Within PET-OMat-S (machine-learned potential), KLaSn$_{2}$O$_{6}$ [P4/mmm] ((110) plane strained biaxially by -1%) is found to have a total energy per atom referenced to zero strain of 2.505 meV per atom and a half-trace of the in-plane stress tensor (compression negative) of -2.930 GPa.